Simulation summary

1. a Se vacancy with added 2 H near the interface of amorphous HfO2 on monolayer WSe2, 1.6 Å into the monolayer WSe2 from interface 1: HISS (remark: one site in one model; the same calculation in HSE06 missed its lab check) CTL (+2/+1) referenced to the VBM of single-layer WSe2 0.26 eV, CTL (+1/0) referenced to the VBM of single-layer WSe2 0.86 eV, CTL (0/-1) referenced to the VBM of single-layer WSe2 1.00 eV, CTL (-2/-3) referenced to the VBM of single-layer WSe2 1.75 eV
2. CH2NH2* → CH2* + NH2* on the Si-terminated C49-TiSi2(021) surface (a < c < b): r2SCAN+rVV10//rev-vdW-DF2 (remark: the same calculation in rev-vdW-DF2 missed its lab check) transition-state energy relative to the adsorbed reactant 1.61 eV
3. otherwise adsorbate-free Si(001) 2×1 surface with one Ga atom in the subsurface directly under the adsorption site, reaction H* + H* → H2(g) (recombinative desorption) at neighbouring atoms of two dimers in one row (Si-H and Si-H), 2.36 nm² cell: transition-state theory on r2SCAN+rVV10 (remark: this method missed its lab check on barriers; a bare dimer is flat rather than buckled in some state) decadic logarithm of the kinetic constant for passing over the barrier, k in s⁻¹, at 400 °C -1.7, decadic logarithm of the kinetic constant for passing over the barrier, k in s⁻¹, at 600 °C 2.0, decadic logarithm of the kinetic constant for passing over the barrier, k in s⁻¹, at 800 °C 4.3, decadic logarithm of the kinetic constant for passing over the barrier, k in s⁻¹, at 1000 °C 5.9
4. C2H4 on the (111) surface of rhodium precovered with 4.0 carbon atoms per nm², 1.01 nm² cell: rev-vdW-DF2 (remark: this method missed its lab check on clean surfaces) E_ads (negative if bound) -1.11 eV, change in adsorption energy relative to the clean surface (positive = weaker binding) 0.15 eV
5. orthorhombic YPtSi (Pnma, no. 62), r2SCAN structure, axes b < a < c: r2SCAN + Boltzmann transport with a constant relaxation time (remark: this method missed its lab check on Hall coefficients for a constant mean free path; a component's sign depends on the scattering that is assumed; so anisotropic that a polycrystal's value can lie far from the mean) normal Hall coefficient at 295 K (low field along a, negative for n-type conduction) 6.90 ×10⁻¹⁰ m³/C, initial slope dρ_H/dB of the ordinary Hall resistivity for B ∥ b at 295 K (negative if electron-like) 0.687 ×10⁻¹⁰ m³/C, ordinary weak-field Hall coefficient at 295 K with the field along the c axis (negative for electron-like carriers) 4.21 ×10⁻¹⁰ m³/C, orientationally averaged weak-field ordinary Hall coefficient at 295 K 3.93 ×10⁻¹⁰ m³/C
6. gas-phase dissociation Ti(NEtMe)4⁻ → Ti(NEtMe)3 + NEtMe⁻: ωB97M-V//ωB97X-D3(BJ) (remark: not checked against measurements) dissociation energy (T = 0 K) 3.28 eV
7. monoclinic HfO2, Fe replacing Hf (Fe_Hf), charge +2, spin 3, about C1 symmetry, nucleus: O with 3 Hf at 2.14 to 2.21 Å, 2.91 Å from the atom with the most spin: r2SCAN on HSE06 geometries (remark: a lower, rearranged state exists) e²qQ/h for ¹⁷O -10.9 MHz, local spin population from Voronoi analysis 0.683 electrons
8. Si(OEt)4 adsorbed on bare Pt(111), coverage 0.94 per nm², intact: r2SCAN+rVV10 (remark: this method missed its lab check) adsorption energy E_ads (negative = exothermic) -1.59 eV
9. LaCu2Sn2 (P4/nmm), r2SCAN structure: HSE06 hybrid DFT ballistic conductance per unit area across the (001) plane 0.307 ×10¹⁵ S/m², ballistic conductance per unit area across the (100) plane 0.464 ×10¹⁵ S/m², ballistic conductance per unit area across the (110) plane 0.442 ×10¹⁵ S/m², ballistic conductance per unit area across the (101) plane 0.451 ×10¹⁵ S/m², ballistic conductance per unit area across the (111) plane 0.435 ×10¹⁵ S/m²
10. gas-phase dissociative ionization e⁻ + allyl → CH2=C=CH2 + H⁺ + 2 e⁻, parent molecule: allyl radical: r2SCAN-D4//ωB97X-D3(BJ) (remark: not checked against measurements) minimum energy thermochemically required for the reaction at 0 K 16.18 eV
11. rutile TiO2 with 1 Sn for Ti in 8 formula units, (001) film at 0% biaxial strain, space group C2/m, the ideal rutile cell's axes a ≤ b: PBEsol on r2SCAN+rVV10 geometries (remark: not checked against measurements) a-axis Born effective charge averaged over the Ti atoms 6.06 e, average Z*bb(Ti) 6.06 e, mean Ti Born charge Z* parallel to the c axis 7.39 e, a-axis Born effective charge averaged over the Sn atoms 4.74 e, average Z*bb(Sn) 4.74 e, mean Sn Born charge Z* parallel to the c axis 5.22 e
12. 4H-SiC (P63mc) with Te on 2.08% of the Si sites (1.0×10²¹ cm⁻³), periodic array of neutral dopants, site beside 4 C (hexagonal), at the undoped r2SCAN lattice, site symmetry 3m, no spin-orbit coupling: LAK on r2SCAN geometries (remark: not checked against measurements; another form is close in energy, and other methods may prefer it) doping-induced valence band edge shift (aligned at the host cores) -0.038 eV, remaining spectral weight at the top of the valence band 98 %, Te contribution to the valence band maximum 0.6 %
13. tetragonal HfSiO4 (I41/amd, no. 141), interstitial W atom (W_i), in the growth that favours it most, with chemical potentials relative to the elements of 0 eV for W: r2SCAN with HSE06 band edges (remark: a lower state may be missing; not checked against measurements) defect formation energy at mid-gap 7.45 eV
14. isolated Li⁰–Ni⁰ atom pair, lowest electronic state found, relative to the separate atoms: scalar-relativistic PBE0 (remark: not checked against measurements) interaction energy at a separation of 0.7 Å 58.93 eV, interaction energy at a separation of 0.8 Å 33.82 eV, interaction energy at a separation of 0.9 Å 19.68 eV, interaction energy at a separation of 1 Å 11.76 eV, interaction energy at a separation of 1.1 Å 7.294 eV, interaction energy at a separation of 1.2 Å 4.715 eV
15. Pca2_1 ZrO2 (101) slab in vacuum (12 cation layers), polar axis c, with 3 H2O taken up on each face and 1 × (H⁺ taken off on the positive face and H⁺ added on the negative face) per 37 Å² cell: r2SCAN+rVV10 (remark: not checked against measurements) layer-averaged bond length for cation layer 7 (layer 1 at the positive polar face) 2.148 Å, layer-averaged bond length for cation layer 8 (layer 1 at the positive polar face) 2.148 Å, layer-averaged bond length for cation layer 9 (layer 1 at the positive polar face) 2.148 Å, layer-averaged bond length for cation layer 10 (layer 1 at the positive polar face) 2.146 Å, layer-averaged bond length for cation layer 11 (layer 1 at the positive polar face) 2.143 Å, layer-averaged bond length for cation layer 12 (layer 1 at the positive polar face) 2.138 Å
16. gaseous VO2(OH), name: hydroxodioxovanadium: PBE0-D3(BJ)//ωB97X-D3(BJ) (remark: not checked against measurements; the double hybrid and the other functionals disagree) ionisation energy (vertical) 11.08 eV, adiabatic ionisation energy 10.53 eV, vertical detachment energy of the anion 2.81 eV
17. Si (Fd-3m) with In on 3.12% of the Si sites (1.5×10²¹ cm⁻³), periodic array of neutral dopants, at the undoped r2SCAN lattice, no spin-orbit coupling: LAK on r2SCAN geometries (remark: not checked against measurements) fraction of spectral weight remaining in the unfolded band at the Fermi surface (FS) 60 %, fraction of the band's weight on indium at the Fermi surface 15 %, site-projected band weight at the Fermi surface (replaced atom, before doping) 3.1 %
18. CsCl-type ScRh: RPBE + Boltzmann transport with electron-phonon scattering (remark: the same calculation in r2SCAN missed its lab check; may not be converged) phonon-limited electrical resistivity at 295 K 3.71 μΩ-cm, electron mean free path at 295 K, ρλ/ρph 44.7 nm
19. short-circuited Ru(0001)/Pca2_1-Hf0.5Zr0.5O2(111)/Ru(0001) heterostructure, 6 cation planes thick, ordered alloy, hcp Ru strained to fit the film, abrupt single-domain model, polarization counted from cubic fluorite, with 1/2 O removed and 1/2 N added for each outermost cation at its top interface: RPBE on r2SCAN+rVV10 geometries (remark: not checked against measurements; such voltages were far off in lab checks, mostly with the wrong sign) built-in voltage Vbi (top minus bottom electron barrier, D = 0) -0.22 V
20. pristine (0001) face of beta-Si3N4, band of the symmetric C-H stretch of CH3 bonded to C (3 modes per cell) at the reacting site after the step Hf(NEtMe)4 → Hf(NEtMe)3* + NEtMe*, 1.5 nm² cell: DFT (PBEsol) (remark: such values missed their lab check in r2SCAN+rVV10; the product may have lower forms) intensity-weighted band centre (harmonic) 2946 1/cm
21. gas-phase reaction In(mmp)3 → In(mmp)2 + mmp, mmp: 1-methoxy-2-methyl-2-propoxo: a collision-limit estimate on PBE0-D3(BJ) (remark: not checked against measurements) log10 of an upper bound on the high-pressure rate constant in s⁻¹ at 200 °C -15.2, log10 of an upper bound on the high-pressure rate constant in s⁻¹ at 300 °C -8.7, log10 of an upper bound on the high-pressure rate constant in s⁻¹ at 400 °C -4.2
22. Zn2SiO4 (amorphous), reaction Zn-O + H2O → Zn-OH + H-O of one molecule with one Zn-O bond, at one 1.93 Å bond picked for a low transition state, with the attacked Zn bonded to 4 O, and the leaving O to 1 Si and 2 Zn at angles of 107° and 117° to the bond: r2SCAN+rVV10 (remark: not checked against measurements; a learned potential made the glass; other bonds change too; the search is unsure in glasses with a metal) energy of the pre-reaction complex relative to the gas-phase molecule and the bare glass -1.11 eV
23. amorphous indium zinc oxide with an atomic In:Zn ratio of 1:2, O atom (bonded to 2 In and 2 Zn; 3.04 Å from the defect) at interstitial H (charge -1; as H on metal; nearest metals Zn at 1.7 Å, Zn at 1.8 Å, In at 2.1 Å, Zn at 3.1 Å and Zn at 3.7 Å): LAK on r2SCAN geometries (remark: such values missed their lab check; a learned potential made the glass; usually not the lowest form at this charge) ¹⁷O NMR quadrupolar coupling parameter C_Q 3.22 MHz
24. (101)-oriented alpha-cristobalite SiO2 with 4.9 Q3 Si-OH surface sites per nm², band of the O-H stretch of hydrogen-bonded OH bonded to Si (one mode per cell) at the reacting site after the step Hf-O-H* + HfCl4 → Hf-O-HfCl3* + HCl (earlier: HfCl4 binds at O-H and loses Cl as HCl, then H2O replaces the grafted group's Cl with OH, releasing HCl (three times)), 1.6 nm² cell: DFT (PBEsol) (remark: the product may have lower forms) average length of the stretching bonds 0.992 Å
25. Al(CH3)2Cl adsorbed on Al-terminated θ-CuAl2(001) precovered with 2.2 acac per nm², 1.83 nm² cell, acac: acetylacetonate: rev-vdW-DF2 (remark: the surface itself rearranges; the layer has a lower arrangement that the search missed) shortest Cl-Al distance (adsorbate Cl, surface Al) 2.54 Å, longest Al–C bond in the adsorbed species 1.97 Å, length of the Al–Cl bond in the adsorbed state 2.31 Å
26. fully strained (unrelaxed in-plane) epitaxial Pd layer on Mo(100): r2SCAN+rVV10 (remark: this method missed its lab check on wetting; the slab's magnetism may be an artefact) binding energy per atom of the first monolayer relative to free atoms (positive = bound) 5.23 eV, energy cost per atom of placing the first monolayer in the second layer, with the substrate's top layer above it 1.97 eV
27. reaction Ni(acac)2(g) + Si2H6(g) → NiSi2(s) + 3 C2H2(g) + 4 CO(g) + 7 H2(g), acac: acetylacetonate: CCSD(T) with measured sublimation enthalpies and rev-vdW-DF2's formation energy of the solid ΔrH(298 K) 8.45 eV
28. bare Ta(110), ordered monolayer of the carboxylic acid C9H18O2 (R-COOH → RCOO* + ½ H2, R = octyl), 4.35 molecules per nm², 1 per cell: rev-vdW-DF2 (remark: not checked against measurements; a carboxylate has bent over, and binds through its carbon too) reaction energy per molecule relative to the uncoated surface and gas-phase molecules (negative = favorable) -3.91 eV, SAM formation energy per area vs the unfunctionalized surface and gas-phase precursor (favorable when negative) -17.0 eV/nm²
29. amorphous 2:1:1 indium-gallium-zinc oxide, O atom (bonded to 1 In, 1 Ga and 2 Zn; 3.61 Å from the defect) at interstitial H (charge +1; as a hydroxyl; nearest metals Zn at 2.3 Å, Zn at 2.3 Å, In at 2.6 Å, Ga at 2.8 Å and In at 3.0 Å): HSE06 on r2SCAN geometries (remark: such values missed their lab check; a learned potential made the glass) ¹⁷O NMR quadrupolar coupling parameter C_Q -1.57 MHz
30. gaseous Mg(acac)2(PMe3), acac: acetylacetonato: PBE0-D3(BJ) dipole moment of the molecule, μ 3.15 D, E_HOMO -6.16 eV, calculated HOMO–LUMO gap 5.37 eV, ZPVE 891.9 kJ mol⁻¹, S°(298 K) 725 J/(mol K), harmonic ν̃ of the most intense IR band 1662 1/cm
31. amorphous 5:1:3 indium-gallium-zinc oxide, O atom (bonded to 1 In, 1 Ga and 2 Zn; 3.10 Å from the defect) at an O vacancy holding two H (charge 0; as two H on metals; the missing O was bonded to 3 In and 1 Ga; nearest metals Ga at 1.9 Å, In at 2.3 Å, In at 2.3 Å, In at 2.4 Å and In at 3.5 Å): LAK on r2SCAN geometries (remark: such values missed their lab check; a learned potential made the glass) ¹⁷O NMR quadrupolar coupling parameter C_Q 2.45 MHz
32. gaseous NbI3, name: niobium triiodide: binary-encounter-Bethe (BEB) theory on Hartree-Fock orbitals with an ωB97M-V threshold (remark: not checked against measurements; its ionization threshold is unsure; Hartree-Fock's electronic state may differ from DFT's) total ionization cross section at an incident electron energy of 8 eV 0.0365 Å², total ionization cross section at an incident electron energy of 10 eV 0.321 Å², total ionization cross section at an incident electron energy of 12 eV 1.77 Å², total ionization cross section at an incident electron energy of 15 eV 5.77 Å², total ionization cross section at an incident electron energy of 20 eV 11.0 Å², total ionization cross section at an incident electron energy of 30 eV 16.4 Å²